Crystal  Symmetry  Theory  Formation energy [eV per atom]
I4 K2 Se1  I4/mmm, No. 139  LAK  -1.08